DSH run on SrSeO3 in Pnma, No. 62, Fe substitutional on Se (Fe_Se), 1/8 substitution finished: calculated largest eigenvalue gap in the neighborhood of the Fermi level = 3.760 eV, calculated HOMO-LUMO gap = 3.760 eV, total spin magnetic moment of the cell = 4 μ_B, maximum atom-resolved spin moment = 3.730 μ_B
HSE run on LiCaUF8 in I-4, No. 82, Ti substitutional on U (Ti_U), 1/4 substitution (remark: doubtful: it includes the strain energy of another functional's geometry) finished: substitution energy = 6.13 eV